Calculated properties

VW4Si3 [I4/mcm, #140], (101)-oriented surface, 8.6 Å film / GGA-PBEsol / surface energy 2.69 J/m²
Cs2PoI6 [Fm-3m, #225], (111)-oriented surface, 13.5 Å film / r2SCAN+rVV10 / surface energy 0.13 J/m²